DFT results

Crystal & Symmetry & Case & Method & Remark & Result \\
\hline
monoclinic ordered ReS1.5Se0.5 & Pm & Bi replacing Se (Bi_Se), 1 in 4 & revTPSS & - & density of states N(E) averaged over approximately EF ± 0.4 eV 0.305 states/eV per atom \\
orthorhombic WReO6 & Pmma & As replacing O (As_O) (site 1 of 5), 8.33% As & revPBE & - & density of states N(E) averaged over approximately EF ± 0.4 eV 0.204 states/eV per atom \\
hexagonal HfMoS4 & P-6m2 & neutral Mo-on-Hf antisite defect (Mo_Hf), 24-atom cell & PBE & - & density of states N(E) averaged over approximately EF ± 0.4 eV 0.310 states/eV per atom \\
BaFe2Al9 & P6/mmm & - & LDA & doubtful & density of states N(E) averaged over approximately EF ± 0.4 eV 0.518 states/eV per atom \\
TaMoSe4 & P-6m2 & neutral Se vacancy (next to 3 Ta), 24-atom cell & PBE+D3(BJ) & doubtful & density of states N(E) averaged over approximately EF ± 0.4 eV 0.344 states/eV per atom \\
orthorhombic ordered W0.5Mo0.5C & Pmm2 & Nb replacing Mo (Nb_Mo), 25% Nb & LDA & - & density of states N(E) averaged over approximately EF ± 0.4 eV 0.268 states/eV per atom \\
tetragonal HfNbSi2O8 & I-4m2 & Al replacing Si (Al_Si) (site 1 of 2), 1 in 6 & PBE & - & density of states N(E) averaged over approximately EF ± 0.4 eV 0.200 states/eV per atom \\
tetragonal FeCo2PtNi4 & P-4m2 & - & r²SCAN+rVV10 & - & density of states N(E) averaged over approximately EF ± 0.4 eV 0.777 states/eV per atom; spin polarization near EF -62.70 %; maximum atom-resolved spin moment 2.975 Bohr magnetons \\
tetragonal CuSn3O4 & P4mm & Ga replacing Sn (Ga_Sn) (site 3 of 3), 1 in 12 & rev-vdW-DF2 & - & density of states N(E) averaged over approximately EF ± 0.4 eV 0.122 states/eV per atom \\
monoclinic TiTaAl2 & C2/m & neutral Al vacancy (V_Al) (next to 4 Al, 5 Ta and 3 Ti), 36-atom cell & r²SCAN & - & density of states N(E) averaged over approximately EF ± 0.4 eV 0.601 states/eV per atom \\
hexagonal Rh3Al & P6_3/mmc & - & PBEsol & - & density of states N(E) averaged over approximately EF ± 0.4 eV 0.987 states/eV per atom \\
C15 HfFe2 & Fd-3m & Mn substituting for Fe, 6.25% Mn & PBE & - & density of states N(E) averaged over approximately EF ± 0.4 eV 0.841 states/eV per atom; spin polarization near EF -1.36 %; total magnetization of the cell 24.59 Bohr magnetons; maximum atom-resolved spin moment 1.866 Bohr magnetons \\
C14 Laves phase ZrRe2 & - & - & r²SCAN & doubtful: the average over energy may be far from the value at the Fermi level itself, and can even change the other way & density of states N(E) averaged over approximately EF ± 0.4 eV 0.851 states/eV per atom \\
SrInAl2Sb & P3m1 & Sn substituting for In, 16.7% Sn & PBEsol & - & density of states N(E) averaged over approximately EF ± 0.4 eV 0.317 states/eV per atom \\
Zr3Cu2Zn & Fd-3m & neutral Zn-on-Zr antisite, 24-atom cell & PBE & - & density of states N(E) averaged over approximately EF ± 0.4 eV 0.963 states/eV per atom \\
monoclinic Pt3Ni5Si8 & Pm & - & r²SCAN & - & density of states N(E) averaged over approximately EF ± 0.4 eV 0.288 states/eV per atom \\
tetragonal HfScN2 & P4/mmm & - & AM05 & - & density of states N(E) averaged over approximately EF ± 0.4 eV 0.200 states/eV per atom; frequency of the highest optical mode at Γ in the computed cell 523.9 cm-1 \\
C14 Laves phase TaCo2 & - & Ru replacing Co (Ru_Co) (site 2 of 2), 1 in 24 & PBE & - & density of states N(E) averaged over approximately EF ± 0.4 eV 1.406 states/eV per atom; spin polarization near EF -6.07 %; maximum atom-resolved spin moment 0.531 Bohr magnetons \\
hexagonal YSc3B8 & P6/mmm & neutral B vacancy (V_B) (site 2 of 2), 24-atom cell & PBEsol & - & density of states N(E) averaged over approximately EF ± 0.4 eV 0.331 states/eV per atom \\
trigonal ordered Hf0.5Zr0.5SeTe & P3m1 & - & PBE & - & density of states N(E) averaged over approximately EF ± 0.4 eV 0.197 states/eV per atom \\
cubic Zn3Pb & Pm-3m & - & r²SCAN & - & density of states N(E) averaged over approximately EF ± 0.4 eV 0.384 states/eV per atom \\
monoclinic IrAgTe4 & P2_1/c & - & PBEsol & - & density of states N(E) averaged over approximately EF ± 0.4 eV 0.312 states/eV per atom \\
orthorhombic HfTa2C3 & Immm & under -1.5% of biaxial strain in the (001) plane ({110} on the underlying cubic axes) & LDA & - & density of states N(E) averaged over approximately EF ± 0.4 eV 0.267 states/eV per atom \\
orthorhombic CoWP & Pnma & Mn replacing Co (Mn_Co), 1 in 8 & PBE & - & density of states N(E) averaged over approximately EF ± 0.4 eV 0.663 states/eV per atom \\